First-principles data

KMnTe2 [I-4m2] by HSE06 → calculated band gap 0.0 eV
ZnAu₂F₈ [P2₁/c] by HSE06 → calculated band gap 3.9 eV
Ca₂RuPdSn₄ [Amm2] by r²SCAN → calculated band gap 0.0 eV
C8H8NO9Pr [P-1] by HSE06 (remark: 4f levels left out) → calculated band gap 3.6 eV
YbAl₂As₂O₇ [R32] by HSE06 → calculated band gap 2.3 eV
K₂AuO₂ [I4/mmm] by HSE06 → calculated band gap 1.5 eV
Pd3Pt7 [C2/m] by HSE06 → calculated band gap 0.0 eV
CeZr₂GeO₈ [I-42m] by r²SCAN → calculated band gap 2.1 eV
Fr₂Am₃O₆ [C2/m] by HSE06 → calculated band gap 0.1 eV
Na₃Pm₂BiTe₆ [C2/m] by HSE06 (remark: 4f levels left out) → calculated band gap 2.4 eV
SrTbCuSe₃ [Cmcm] by HSE06 (remark: 4f levels left out) → calculated band gap 1.9 eV
Mg₂Pt₃O₈ [C2/m] by HSE06 → calculated band gap 3.0 eV
Ba₂Eu(AsO₄)₂ [R-3m] by HSE06 → calculated band gap 2.6 eV
AgBi3O6 [Cmc21] by HSE06 → calculated band gap 0.0 eV
CoPd₂Se₂ [Ibam] by HSE06 → calculated band gap 0.0 eV
C₃H₆ClN₃ [P2₁/c] by HSE06 → calculated band gap 5.8 eV
C₁₀H₁₁N₃O₂ [P-1] by r²SCAN+rVV10 → calculated band gap 1.4 eV
MgV4O10 [P-1] by HSE06 → calculated band gap 3.2 eV
C18H32CuN2O8P2 [P-1] by HSE06 → calculated band gap 3.7 eV
Ni₃PdO₆ [R3] by HSE06 → calculated band gap 1.7 eV
Ca₂In₂S₅ [P-3m1] by HSE06 → calculated band gap 1.7 eV
Gd₃IO₈ [Cmcm] by HSE06 → calculated band gap 4.1 eV
CaUBr₆ [C2/c] by HSE06 → calculated band gap 3.0 eV
SrBi₂PtO₆ [R3] by HSE06 → calculated band gap 2.6 eV